Simulation summary

Task: estimate the LAK ΔSCF on r2SCAN geometries result for a Ga atom (neighbours O at 1.84, 1.90, 1.93 and 1.95 Å; H at 1.69 Å; nearest metal Zn at 2.93 Å; 1.69 Å from the defect) at an O vacancy with one H 6.8 Å away (charge +1; as H on metal; the missing O was bonded to 2 In, 1 Ga and 1 Zn; the metals nearest to the vacant site are Zn at 1.9 Å, In at 1.9 Å, Ga at 2.3 Å, In at 2.5 Å and In at 3.4 Å) in amorphous InGaZnO_x (In/Ga/Zn molar ratio 3/2/1) (remark: not checked against measurements; a learned potential made the glass; includes a lasting rearrangement of the glass; without the cell's charged background, about 0.2 eV higher per unit of positive charge).
Answer: ΔBE(Ga 2p) relative to the Ga mean in the defect-free film -0.45 eV

Q: What does r2SCAN ΔSCF give for a Ga atom (neighbours O at 1.83, 1.84, 1.88 and 1.91 Å; nearest metal Ga at 3.06 Å; 2.39 Å from the defect) at interstitial H (charge +1; as a hydroxyl; nearest metals Ga at 2.3 Å, Ga at 2.4 Å, Ga at 2.7 Å, Ga at 2.7 Å and Ga at 3.0 Å) in glassy Ga2O3 (remark: not checked against measurements; a learned potential made the glass; without the cell's charged background, about 0.2 eV higher per unit of positive charge)?
A: The ΔBE(Ga 2p) relative to the Ga mean in the defect-free film is 0.56 eV.

Q: What does LAK ΔSCF on r2SCAN geometries give for a Ga atom (with a share of the trapped electrons; neighbours O at 1.84, 1.92 and 1.99 Å; nearest metal Ga at 2.52 Å; 3.95 Å from the defect) at interstitial H (charge -1; as a hydroxyl; nearest metals Ga at 2.4 Å, Ga at 2.5 Å, Ga at 2.6 Å, Ga at 2.8 Å and Zn at 3.0 Å) in amorphous Ga-Zn-O with Ga:Zn = 2:1 (remark: not checked against measurements; a learned potential made the glass; metals trap two of the electrons; includes a lasting rearrangement of the glass; without the cell's charged background, about 0.2 eV higher per unit of positive charge)?
A: The ΔBE(Ga 2p) relative to the Ga mean in the defect-free film is -0.27 eV.

Task: estimate the HSE06 ΔSCF on r2SCAN geometries result for interstitial Ni in GaAs (charge 0, atom: Ga with 1 Ni at 2.42 Å and 4 As at 2.44 to 2.52 Å, 2.4 Å from the defect) (remark: such values missed their lab check, which had only other elements; one k-point can split like atoms by about 0.3 eV).
Answer: Ga 2p core-level shift relative to the perfect crystal -0.14 eV

Q: What does r2SCAN ΔSCF give for a Ga atom (neighbours O at 1.81, 1.82, 1.83 and 1.88 Å; nearest metal Zn at 3.12 Å; 2.46 Å from the defect) at interstitial H (charge +1; as a hydroxyl; nearest metals Zn at 2.5 Å, Ga at 2.5 Å, Ga at 2.5 Å, Ga at 2.6 Å and Zn at 2.8 Å) in amorphous Ga-Zn-O with Ga:Zn = 1:1 (remark: not checked against measurements; a learned potential made the glass; includes a lasting rearrangement of the glass; without the cell's charged background, about 0.2 eV higher per unit of positive charge)?
A: The ΔBE(Ga 2p) relative to the Ga mean in the defect-free film is 0.30 eV.

Task: estimate the r2SCAN ΔSCF on HSE06 geometries result for a Ga atom (bonded to 5 O at 1.95 to 2.23 Å and 1 Ga at 2.61 Å; 1.9 Å from the defect's centre; 2.1 Å into the β-Ga2O3 from the interface) at an O vacancy (charge 0; 0.8 Å into the β-Ga2O3 from the interface) in a stack of a-Al2O3/β-Ga2O3(-201) (remark: atoms' shifts narrowly missed their lab check; one small model of the interface; the glass has partly ordered).
Answer: Ga 2p CLS vs. the same atom with the defect absent -0.27 eV

Q: What does PBEsol ΔSCF on HSE06 geometries give for a Ga atom (bonded to 5 O at 1.88 to 2.02 Å; bonded to the added O; 0.3 Å into the amorphous InGaZn4O7 from the interface) at interstitial O (charge -2; 0.6 Å into the amorphous Al2O3 from the interface) in a stack of amorphous InGaZn4O7 capped with amorphous Al2O3 (remark: atoms' shifts narrowly missed their lab check; one small model of the interface; includes a wider rearrangement of the stack)?
A: The Ga 2p CLS vs. the same atom with the defect absent is -0.99 eV, the Ga 2p chemical shift due to initial-state effects, relative to the same atom in the defect-free system is -1.04 eV and the final-state contribution to the Ga 2p core-level shift relative to the same atom without the defect is 0.05 eV.

Q: What does r2SCAN ΔSCF give for a Ga atom (neighbours O at 1.89, 1.94, 2.04 and 2.06 Å; H at 1.59 Å; nearest metal Ga at 3.06 Å; 1.59 Å from the defect) at an O vacancy holding one H (charge +1; as H on metal; the missing O was bonded to 1 In and 2 Ga; nearest metals Ga at 2.0 Å, In at 2.1 Å, Ga at 2.2 Å, Ga at 3.1 Å and In at 3.6 Å) in amorphous InGaZnO_x (In/Ga/Zn molar ratio 1/4/1) (remark: not checked against measurements; a learned potential made the glass; without the cell's charged background, about 0.2 eV higher per unit of positive charge)?
A: The ΔBE(Ga 2p) relative to the Ga mean in the defect-free film is -0.48 eV.

Q: What does HSE06 ΔSCF on r2SCAN geometries give for a Ga atom (with a share of the trapped electrons; neighbours O at 1.88, 2.01, 2.02 and 2.04 Å; nearest metal Ga at 2.64 Å; 1.94 Å from the defect) at an O vacancy with one H 2.1 Å away (charge -1; as H on metal; the missing O was bonded to 2 Ga and 1 Zn; the metals nearest to the vacant site are Ga at 1.6 Å, Zn at 1.9 Å, Ga at 1.9 Å, Ga at 2.7 Å and Zn at 3.4 Å) in amorphous InGaZnO_x (In/Ga/Zn molar ratio 2/1/1) (remark: not checked against measurements; a learned potential made the glass; it may ionize in a larger cell; metals trap two of the electrons, and in HSE06 such forms are almost never as stable as charge +1; without the cell's charged background, about 0.2 eV higher per unit of positive charge)?
A: The ΔBE(Ga 2p) relative to the Ga mean in the defect-free film is -0.29 eV.